Computed values

r2SCAN gives BiSc$_{2}$S [R-3m] an electrons per atom (filled shells, Sc 3d) of 1.9, a band centre from the Fermi level (filled shells, Sc 3d) of -2.65 eV, an electrons per atom (filled shells, Bi 6s) of 1.7, a band centre from the Fermi level (filled shells, Bi 6s) of -11.21 eV, an electrons per atom (filled shells, Bi 6p) of 3.9 and a band centre from the Fermi level (filled shells, Bi 6p) of -2.64 eV.